Computed values

Cu₂Mg₅Ba (Immm, No. 71), (1 0 3) slab / RPBE / DFT-RPBE adsorption energy E_ads of H: -0.271 eV / E_ads of CO (RPBE): -0.62 eV / RPBE adsorption energy of H relative to that of CO: 0.35 eV
Ga₄Au₄Ca₃ (Immm, No. 71), (1 2 1) slab / RPBE / DFT-RPBE adsorption energy E_ads of H: -0.09 eV / E_ads of OH (RPBE): -1.35 eV / RPBE adsorption energy of H relative to that of OH: 1.26 eV
AlTi3N4 (Pm-3m), (100) surface / RPBE / DFT-RPBE adsorption energy E_ads of H: -0.601 eV
wurtzite cadmium sulfide (P6₃mc, No. 186) / RPBE (remark: relaxed again to a volume 8% larger than its try's) / DFT-RPBE adsorption energy E_ads of H: 1.29 eV
CdCu₂Zr (Fm3̄m, No. 225), (1 1 0) slab / RPBE / DFT-RPBE adsorption energy E_ads of H: -0.612 eV / E_ads of CO (RPBE): -1.86 eV / RPBE adsorption energy of H relative to that of CO: 1.25 eV
PbPd₆Te₂ (I4mm, No. 107), (0 0 1) slab / RPBE / DFT-RPBE adsorption energy E_ads of H: 0.55 eV / DFT-RPBE adsorption energy E_ads of S: 0.589 eV / RPBE adsorption energy difference E_ads(H) − E_ads(S): -0.04 eV
IrFe₃ (Fm3̄m, No. 225), (1 1 0) slab / RPBE / DFT-RPBE adsorption energy E_ads of H: -0.52 eV / E_ads of CO (RPBE): -1.462 eV / RPBE adsorption energy of H relative to that of CO: 0.94 eV
Pd5SnSi (P4/mmm), (001) surface / RPBE / DFT-RPBE adsorption energy E_ads of H: -0.28 eV / DFT-RPBE adsorption energy E_ads of S: -0.848 eV / RPBE adsorption energy difference E_ads(H) − E_ads(S): 0.56 eV
ErTiSi (P4/nmm), (001) surface / RPBE / DFT-RPBE adsorption energy E_ads of H: -0.22 eV / E_ads of OH (RPBE): -1.498 eV / RPBE adsorption energy of H relative to that of OH: 1.28 eV
Au₂NaSb₂ (C2/m, No. 12), (2 0 1̄) slab / RPBE (remark: relaxed again to a volume 9% larger than its try's) / DFT-RPBE adsorption energy E_ads of H: 0.62 eV / DFT-RPBE adsorption energy E_ads of S: -0.17 eV / RPBE adsorption energy difference E_ads(H) − E_ads(S): 0.80 eV
ZrTaSb (I4/mmm), (110) surface, slab: large / RPBE / DFT-RPBE adsorption energy E_ads of H: -1.208 eV
Ni2Ge (P63/mmc), (11-20) surface / RPBE / DFT-RPBE adsorption energy E_ads of H: -0.42 eV / DFT-RPBE adsorption energy E_ads of O: 0.62 eV / RPBE adsorption energy difference E_ads(H) − E_ads(O): -1.04 eV
NiScCa (Cmcm, No. 63), (0 1 0) slab / RPBE / DFT-RPBE adsorption energy E_ads of H: -0.60 eV / E_ads of CH₃ (RPBE): 0.39 eV / RPBE adsorption energy of H relative to that of CH₃: -0.99 eV
Zr4Ni2N (Fd-3m), (111) surface / RPBE / DFT-RPBE adsorption energy E_ads of H: -0.746 eV
Al₂Ni₅Fe (Pbam, No. 55), (0 4 1) slab / RPBE / DFT-RPBE adsorption energy E_ads of H: -0.70 eV / E_ads of OH (RPBE): -0.40 eV / RPBE adsorption energy of H relative to that of OH: -0.30 eV
Sc5Se4 (I4/m), (110) surface / RPBE / DFT-RPBE adsorption energy E_ads of H: -0.64 eV / DFT-RPBE adsorption energy E_ads of S: -2.46 eV / RPBE adsorption energy difference E_ads(H) − E_ads(S): 1.82 eV